Simulation summary

a free-standing (111) film of 4 cation layers cut from non-polar orthorhombic (Pbcn) Hf0.5Zr0.5O2, indexed on a 4.9 × 5.7 × 5.2 Å cell, Hf and Zr in alternate planes, bare; r2SCAN+rVV10 (remark: not checked against measurements; it may have no barrier to the lower form; only metastable); surface energy γ (mean of both faces) 1.61 J m-2; ΔE_tot w.r.t. the bulk P21/c phase 740.7 meV per cation; energy relative to the most stable structure found for this film 84 meV per cation; size of the vacuum-level shift from one face to the other 0.12 eV
Pca2_1 ZrO2 (010) slab in vacuum (6 cation layers), c as the polar axis, 1 surface oxygen exchanged one-for-one for NH on each side per 27 Å² cell; PBEsol on r2SCAN+rVV10 geometries (remark: not checked against measurements); surface energy γ (mean of both faces, relative to the crystal and free NH3 and H2O at 0 K) 2.50 J m-2; relative energy ΔE with the bulk m-phase (P21/c) and isolated NH3 and H2O at 0 K as reference states 748.3 meV per cation; total energy of the corresponding bulk phase relative to the bulk m-phase (P21/c) 52.3 meV per cation; ΔE per O → NH substitution vs. the bare slab (NH3 in, H2O out, negative if favorable) 1.316 eV
a free-standing (111) film of 2 cation layers cut from polar orthorhombic (Pca21) HfO2, polar axis c, with 1 × (OH⁻ added on the positive face and H⁺ added on the negative face) per 45 Å² cell; one-shot HSE06 on r2SCAN+rVV10 orbitals and geometries (remark: not checked against measurements); surface energy γ (mean of both faces, relative to the crystal and free H2O at 0 K) 0.95 J m-2; formation energy relative to monoclinic P21/c bulk and gas-phase H2O at 0 K 738.8 meV per cation; total energy of the corresponding bulk phase relative to the bulk m-phase (P21/c) 71.9 meV per cation; E_ads per charge pair put on the faces of the bare film by taking up H2O (negative if favourable) -1.557 eV